formula & system & functional & remark & result \\
\hline
diamond(100)-(2×1), with one H on each dimer atom, after replacing 7.9 H per nm² by Br & reaction H(surface) + HBr(g) → Br(surface) + H2(g), 1.01 nm² cell & rev-vdW-DF2//r²SCAN+rVV10 & r2SCAN+rVV10 missed its lab check on metals & integral reaction energy at this coverage, averaged from zero coverage 0.73 eV; mean ΔE$_{rxn}$ from 4.0 nm⁻² up to this coverage 0.96 eV \\
initially bare hexagonal La$_2$O$_3$(0001) surface with 2 F in place of each of 5.8 O per nm² & reaction O(surface) + 2 HF(g) → 2 F(surface) + H2O(g), 1.20 nm² supercell & HSE06//r²SCAN+rVV10 & not checked against measurements; a rebuilt layer, which a real surface needn't reach; the slab may be too thin & integral reaction energy at this coverage, averaged from zero coverage -3.30 eV; mean ΔE$_{rxn}$ from 3.3 nm⁻² up to this coverage -3.34 eV \\
bare Rh(100) following chlorine adsorption, 13.9 × 10¹⁴ cm⁻² Cl added & reaction HCl(g) → Cl(surface) + 1/2 H2(g), 1.15 nm² supercell & rev-vdW-DF2//r²SCAN+rVV10 & r2SCAN+rVV10 missed its lab check; a rebuilt layer, which a real surface needn't reach; r2SCAN+rVV10's magnetism here may be an artefact & integral reaction energy at this coverage, averaged from zero coverage -0.58 eV \\
bare Au(100) following fluorine adsorption, 11.9 × 10¹⁴ cm⁻² F added & reaction 1/2 F2(g) → F(surface), 1.34 nm² supercell & RPBE//r²SCAN+rVV10 & r2SCAN+rVV10 missed its lab check; a rebuilt layer, which a real surface needn't reach & integral reaction energy at this coverage, averaged from zero coverage -1.41 eV; mean ΔE$_{rxn}$ from 8.9 nm⁻² up to this coverage -1.13 eV \\